Simulation summary

HfGa2F8 in #12 | r2SCAN | Hill shear modulus 19.21 GPa | E_Hill 51.63 GPa | Hill-averaged Poisson ratio 0.344 | longitudinal sound speed in the polycrystalline material 3.972 km/s | polycrystalline shear wave velocity 1.937 km/s
Ta5Fe4Cu in #123 | PET-OMat-S (machine-learned potential) | Hill shear modulus 53.22 GPa | E_Hill 146.3 GPa | single-crystal elastic constant C11 252.1 GPa | single-crystal elastic constant C12 165.6 GPa | single-crystal elastic constant C13 166.8 GPa | single-crystal elastic constant C33 247.8 GPa
Zn2Cd3Hg3Se2Te6 in P1 | MACE-MPA-0 (machine-learned potential) | Hill shear modulus 14.49 GPa | E_Hill 38.48 GPa | Hill-averaged Poisson ratio 0.328 | longitudinal sound speed in the polycrystalline material 3.022 km/s | polycrystalline shear wave velocity 1.530 km/s | θD from elastic constants 158.5 K
Sr4Al2C in #141 | SevenNet-l3i5 (machine-learned potential) | Hill shear modulus 21.11 GPa | E_Hill 52.35 GPa | single-crystal elastic constant C11 61.02 GPa | single-crystal elastic constant C12 16.98 GPa | single-crystal elastic constant C13 23.00 GPa | single-crystal elastic constant C33 54.02 GPa
URuSn5 in #123 | MACE-MPA-0 (machine-learned potential) | Hill shear modulus 31.97 GPa | E_Hill 85.58 GPa | single-crystal elastic constant C11 143.4 GPa | single-crystal elastic constant C12 59.19 GPa | single-crystal elastic constant C13 65.99 GPa | single-crystal elastic constant C33 125.7 GPa
CuNi in Pmma | EAM (force field) | Hill shear modulus 64.72 GPa | E_Hill 166.1 GPa | Hill-averaged Poisson ratio 0.283 | longitudinal sound speed in the polycrystalline material 4.931 km/s | polycrystalline shear wave velocity 2.711 km/s | θD from elastic constants 398.3 K [experimental value: Cu0.5Ni0.5 (alloy, Fm-3m): Young's modulus 200 GPa (film, homogeneous annealed foil, (111) texture, in-plane, microtensile test)]
NiPtIr12 in P-1 | PET-OMat-S (machine-learned potential) | Hill shear modulus 184.6 GPa | E_Hill 463.5 GPa | Hill-averaged Poisson ratio 0.256 | longitudinal sound speed in the polycrystalline material 5.157 km/s | polycrystalline shear wave velocity 2.955 km/s | θD from elastic constants 402.0 K
Fe5PtPd4 in #65 | MACE-MPA-0 (machine-learned potential) | Hill shear modulus 75.95 GPa | E_Hill 199.0 GPa | Hill-averaged Poisson ratio 0.310 | longitudinal sound speed in the polycrystalline material 5.093 km/s | polycrystalline shear wave velocity 2.671 km/s | θD from elastic constants 368.7 K